Simulation summary

2H-WS2 (P63/mmc), vacancy–carbon complex (VW–CS), 2H polytype, at the measured lattice, charge 0; r2SCAN (remark: such values missed their lab check, which had only other elements); initial-state S 2p core-level binding energy shift relative to the pristine crystal for an atom 4.4 Å from the defect center: 0.06 eV; initial-state S 2p core-level binding energy shift relative to the pristine crystal for an atom 4.7 Å from the defect center: -0.12 eV
P at the Cu(111)‖3C-SiC(111) coincidence interface, SiC being Si-terminated, one solute atom per 0.72 nm², matched at 13:9 surface cells, rotated by 13.9°, SiC strained by -1.4% and -1.4%; PBEsol (remark: not checked against measurements; an idealized interface, with no sites tried inside the SiC); solute segregation energy to the lowest-energy site from a substitutional site in bulk Cu (negative if bound): -0.78 eV
Co in place of one Ir atom 3.8 Å below the Ir(100) surface; r²SCAN+rVV10 on rescaled rev-vdW-DF2 geometries (remark: the same calculation in rev-vdW-DF2 missed its lab check on pure metals; the real surface reconstructs, unlike this one); Co-for-Ir replacement energy (reference states: ferromagnetic solid for Co, elemental solid for Ir): 0.17 eV
interstitial H defect in the near-interface region of an Al2O3/4H-SiC(0001) stack, 2.5 Å into the 4H-SiC from interface 1, the Si face, (0001), of 4H-SiC against Al2O3, bonded to 1 C + 1 Si at charge +1, bonded to 3 Si at charge -1; HSE06 (remark: one site in one model; its depth differs with its charge; this method missed its lab check; includes rebonding); mass-weighted atomic displacement on charge capture or emission, ΔQ (+1/-1): 3.7 amu^½ Å
HfZrO4 (hafnium zirconium oxide) (Pc), interstitial nitrogen (N(i)), polar orthorhombic phase, Hf and Zr in alternate (001) planes, charge 0, spin 1/2, about C1 symmetry, nucleus: O with 1 N at 1.34 Å, 2 Zr at 2.10 to 2.16 Å and 1 Hf at 2.74 Å, 1.34 Å from the atom with the most spin; PBEsol on HSE06 geometries; isotropic ¹⁷O HFCC: -8.23 MHz; oxygen-17 anisotropic hyperfine constant b, defined by A∥ = a + 2b: -33.5 MHz; ¹⁷O quadrupole coupling constant: -8.94 MHz; spin density integrated over the atom's Voronoi cell: 0.196 electrons
ferroelectric t-PbTiO3(001) (P4mm) between (001)-oriented platinum plates with no voltage across them, 17 cation planes thick, ending in PbO, fcc Pt strained to fit the film, abrupt single-domain model, with Sr in place of all the outermost cations at its top interface, polarized toward the top interface, planes counted from the interface that the polarization points away from; r²SCAN+rVV10 (remark: not checked against measurements); cation–anion polar displacement along the film normal in cation plane 13: 0.30 Å; cation–anion polar displacement along the film normal in cation plane 14: 0.24 Å; cation–anion polar displacement along the film normal in cation plane 15: 0.31 Å; cation–anion polar displacement along the film normal in cation plane 16: 0.21 Å; cation–anion polar displacement along the film normal in cation plane 17: 0.26 Å
Al on Si's site in a stack of amorphous SiO2 between W(110) electrodes with 1.8 more O per nm², 9.5 Å from the electrode's outer plane at interface 1, in the amorphous SiO2, at a site bonded to 4 O, 8.8×10¹³ per cm²; r2SCAN (remark: one site in one model); defect charge state in electronic equilibrium with the electrode: -1 e; Bader electrons gained by the electrode from the defect: -0.39; Bader partial charge of Al: 2.59 e; closest-neighbor bond length of the Al atom, to O: 1.73 Å
w-AlN, nitrogen interstitial (N(i)), charge +2, spin 1/2, about C1 symmetry, nucleus: Al with 4 N at 1.82 to 1.93 Å, 1.93 Å from the atom with the most spin; HSE06; ²⁷Al nuclear quadrupole coupling constant (NQCC): 21.2 MHz; electric field gradient asymmetry parameter: 0.28; spin density integrated over the atom's Voronoi cell: 0.009 electrons; s-projected spin magnetization within the atom's PAW sphere: 0.001 electrons; PAW-sphere p spin population of the atom: 0.002 electrons; atomic d spin population ρd (PAW sphere): 0.003 electrons
monoclinic HfO2(010) between TiN(001) electrodes, model's 11 O atoms bonded to three Hf and one Ti in the monoclinic HfO2(010) in a stack; PBEsol on r²SCAN geometries (remark: atoms' shifts narrowly missed their lab check; one small model of the interface; the stack has a lower, rebuilt form; the shift's zero is unsure by a few tenths of an eV); site-averaged O 1s core-level binding-energy shift (initial-state approximation, referenced to the mean for monoclinic HfO2(010) sites 3 to 5.5 Å from the metal): 0.35 eV; lowest O 1s binding-energy shift in the initial-state approximation, with respect to the average for atoms 3–5.5 Å from the metal in monoclinic HfO2(010): -0.02 eV; upper end of the range of initial-state oxygen 1s XPS shifts from the mean peak position in monoclinic HfO2(010) at a distance of 3 to 5.5 Å from the metal: 0.74 eV
fluorine substituting for oxygen in amorphous indium gallium zinc oxide (In:Ga:Zn = 1:3:6), at an O site originally bonded to In at 2.12 Å, Zn at 2.15 Å, In at 2.29 Å, In at 2.41 Å; DD-PBE0 (remark: a learned potential made the glass; not checked against measurements; one site in one model); (1+/1-) charge transition level below the CBM: 0.15 eV
the gas-phase ion-pair formation e⁻ + AlCl2(OMe) → AlCl2⁻ + OCH3⁺ (rearranged) + e⁻; r²SCAN-D4//ωB97X-D3(BJ) (remark: not checked against measurements); thermodynamic threshold energy at 0 K: 9.88 eV
monoclinic HfO2, substitutional niobium impurity at the hafnium site (NbHf), charge -1, spin 1, about C1 symmetry, nucleus: O with 2 Hf at 1.99 to 2.07 Å and 1 Nb at 2.13 Å, 2.13 Å from the atom with the most spin; r²SCAN on HSE06 geometries (remark: in a test radical the isotropic part was over 25% off the all-electron value); isotropic ¹⁷O HFCC: -0.86 MHz; oxygen-17 anisotropic hyperfine constant b, defined by A∥ = a + 2b: -1.64 MHz
clean NiAl(110) with adsorbed CH3, coverage 1.08 per nm², intact; r²SCAN+rVV10; surface distortion energy: 0.15 eV; adsorbate distortion energy: 0.51 eV; interaction energy of adsorbate and substrate frozen in their adsorbed geometries: -2.32 eV; ΔEc,nl on adsorption (nonlocal dispersion term): -0.16 eV; adsorption-induced change in zero-point energy: 0.12 eV; largest harmonic wavenumber of the adsorbed species: 2973 1/cm
neutral Na atom interacting with a neutral Hg atom in vacuum, lowest electronic state found, positive if the Hg end is positive; scalar-relativistic r²SCAN; dipole moment at a separation of 0.25 Å: -3.97 D; dipole moment at a separation of 0.3 Å: -3.88 D; dipole moment at a separation of 0.35 Å: -1.39 D; dipole moment at a separation of 0.4 Å: -1.48 D; dipole moment at a separation of 0.45 Å: -0.34 D; dipole moment at a separation of 0.5 Å: 0.90 D
SiHN(CH3)2 adsorbed on the (131) surface of C54-phase TiSi2 with mixed Si/Ti termination (lattice parameters a < b < c); rev-vdW-DF2; d_min(N–Ti), adsorbate N to surface Ti: 2.31 Å; shortest bond between an Si atom of the adsorbate and an Si atom of the surface: 2.35 Å; d_min(Si–Ti), adsorbate Si to surface Ti: 2.66 Å; d_min(H–Ti), adsorbate H to surface Ti: 2.04 Å; d(C–N) in the adsorbate: 1.48 Å; d(N–Si) in the adsorbate: 1.84 Å
the gas-phase dissociative electron attachment e⁻ + MgCl(SH) → MgCl⁻ + SH; PBE0-D3(BJ)//ωB97X-D3(BJ) (remark: not checked against measurements); thermodynamic threshold energy at 0 K: 1.91 eV
neutral Xe atom interacting with a neutral Au atom in vacuum, lowest electronic state found; scalar-relativistic r²SCAN; highest occupied molecular orbital energy at a separation of 0.4 Å: -3.79 eV; highest occupied molecular orbital energy at a separation of 0.45 Å: -3.93 eV; highest occupied molecular orbital energy at a separation of 0.5 Å: -3.58 eV; highest occupied molecular orbital energy at a separation of 0.6 Å: -4.14 eV; highest occupied molecular orbital energy at a separation of 0.7 Å: -2.87 eV; highest occupied molecular orbital energy at a separation of 0.8 Å: -2.16 eV
amorphous InGaZnO4 quenched at 3 K/ps, Ga atom (bonded to 4 O at 1.82 to 1.90 Å), defect-free, quenched sample 3; r2SCAN (remark: such values missed their lab check; a learned potential made the glass); NQCC C_Q for Ga-71: 18.8 MHz; quadrupolar asymmetry parameter ηQ: 0.47
dehydrated amorphous SiO2 surface exposing strained silicon atoms and bearing 1.4 free OH groups per square nanometer, surface O atom (bonded to Si, and to Hf of the adsorbate; 0.2 Å below the adsorbate-free surface's top heavy atom; one of 2 alike) beside reacted HfF4 (split into F2Hf (on O) and 2 × F (on Si)), coverage 0.69 per nm²; r²SCAN on r²SCAN+rVV10 geometries (remark: one small patch, and a learned potential made the glass; the surface is metastable, as it has a lower form; other products may be lower); Bader atomic charge q(O) in the electronic ground state: -1.44 e; atoms-in-molecules (AIM) charge on O with the core vacancy present and its charge counted: -0.81 e; CLS_max − CLS_min for O 1s over like atoms (initial state): 0.06 eV
pristine Pd(111) surface, etch step NF3(g) → F (on 3 Pd) + NF2 (on 1 Pd) (NF3 breaking its N-F bond), 1.05 nm² cell; transition-state theory on rev-vdW-DF2//r²SCAN+rVV10 (remark: not checked against measurements; its electronic state is in doubt); log10 of the rate of passing over the activation barrier in s⁻¹ per available site, gas reactant at 1 Torr, 25 °C: 3.7; log10 of the rate of passing over the activation barrier in s⁻¹ per available site, gas reactant at 1 Torr, 250 °C: 3.1; log10 of the rate of passing over the activation barrier in s⁻¹ per available site, gas reactant at 1 Torr, 600 °C: 3.0; log10 of the rate constant (s⁻¹) from the adsorbed state at 25 °C: 11.2; log10 of the rate constant (s⁻¹) from the adsorbed state at 250 °C: 11.9
Si3H8 on Cp-covered NiSi(111) (mixed Ni/Si termination, initially 1.9 Cp ligands per nm²), 1.54 nm² cell; rev-vdW-DF2 (remark: this method missed its lab check on clean surfaces; an adsorbed state may be short-lived; the clean surface's cell may differ in width); adsorption energy difference from the bare surface (positive if weaker): 0.00 eV
gaseous Ni(acac)2, acac: acetylacetonate; PBE0-D3(BJ) (remark: a ground state's spin is unsure); molecular dipole: 0.00 D; HOMO energy level: -6.22 eV; calculated energy gap between the HOMO and LUMO: 5.15 eV; zero-point vibrational energy (ZPVE): 597.6 kJ/mol; absolute entropy at 298 K and standard pressure: 535 J/(mol K)
bare Ru(0001), reaction Ru(tmm)(CO)3 → C7H5O3Ru* + H* (by C-H scission; Ru(tmm)(CO)3 = tricarbonyl(trimethylenemethane)ruthenium) at a full inhibitor layer of methanesulfonic acid (bound by MeSO3H → CH3SO3* + ½ H2; 5.7 per nm²), less one molecule per cell,, 1.57 nm² cell, gas at 10 Pa; transition-state theory on r²SCAN+rVV10 (remark: not checked against measurements; assumes that the H is carried off; the inhibitors move aside, over an unknown barrier; with estimated vibrations); log10 of the net rate per site in s⁻¹ at 150 °C, ignoring competing reactions: -22.2; log10 of the net rate per site in s⁻¹ at 250 °C, ignoring competing reactions: -18.2; log10 of the net rate per site in s⁻¹ at 350 °C, ignoring competing reactions: -15.4
bixbyite In2O3, interstitial fluorine (F(i)) diffusion, path: the lowest for long-range travel, charge -1; HSE06 (remark: not checked against measurements); lowest eigenvalue of the saddle-point elastic dipole tensor relative to the orientation-averaged ground state (positive for lattice expansion): -3.1 eV; intermediate principal component of the activation elastic dipole, saddle point minus orientation-averaged ground state (positive if it expands the crystal): 0.5 eV; maximum eigenvalue of the elastic dipole difference P_saddle − ⟨Pgs⟩, with ⟨ ⟩ the average over orientations (positive = expansive): 6.6 eV
an isolated pair of neutral Li and I atoms, lowest electronic state found, relative to the separate atoms; scalar-relativistic r²SCAN (remark: not checked against measurements); interatomic potential energy U(r) at r = 0.1 Å: 10569.2 eV; interatomic potential energy U(r) at r = 0.125 Å: 7309.9 eV; interatomic potential energy U(r) at r = 0.15 Å: 5347.5 eV; interatomic potential energy U(r) at r = 0.2 Å: 3177.8 eV; interatomic potential energy U(r) at r = 0.25 Å: 2021.4 eV; interatomic potential energy U(r) at r = 0.3 Å: 1341.7 eV
dissociative electron attachment to gas-phase IrOF yielding F⁻ and IrO; B2GP-PLYP-D3(BJ)//ωB97X-D3(BJ) (remark: not checked against measurements; a ground state's spin is unsure); thermodynamic threshold energy at 0 K: 2.00 eV
gas-phase dissociative ionization e⁻ + HfCp2Cl2 → HfCpCl2 + Cp⁺ + 2 e⁻; B2GP-PLYP-D3(BJ)//ωB97X-D3(BJ) (remark: not checked against measurements); thermodynamic threshold energy at 0 K: 12.36 eV
RhCl(PF₃)* → Rh(PF₃)* + Cl* on Rh(111); rev-vdW-DF2; breaking Rh-Cl bond distance at the TS: 3.06 Å; abs(ν_imag) at the TS, rigid slab: 83 1/cm; total net Bader charge of the adsorbed species in the TS geometry: -0.35 e; change in forward activation energy on including zero-point energy: -0.02 eV
surface reaction cyclo[C(CHCH)CHCHCHCHCH](ads) → cyclo[C(CHC)CHCHCHCHCH](ads) + H(ads) on Mo(111); RPBE//rev-vdW-DF2; forward barrier Ea,fwd, referenced to the adsorbed reactant: 0.37 eV
BuSH adsorbed on bare Co(0001), coverage 1.19 per nm², intact; rev-vdW-DF2 (remark: at best metastable, as a reacted form is lower in r2SCAN+rVV10); d_min(S_ads-Co_surf): 2.19 Å
gas-phase dissociation IrCp(py)⁺ (rearranged) → IrCp + pyridine⁺, py: pyridine; ωB97M-V//ωB97X-D3(BJ) (remark: not checked against measurements); ΔE_diss(0 K): 5.95 eV
non-polar orthorhombic (Pbcn) HfO2 with La on 6.25% of the cation sites and Ta on 6.25% of the cation sites, stress-free, one quasi-random Hf28La2Ta2O64 cell; r2SCAN (remark: not checked against measurements); min(apc, bpc, cpc): 4.950 Å; intermediate pseudocubic lattice constant: 5.239 Å; long-axis lattice parameter of the pseudocubic cell: 5.750 Å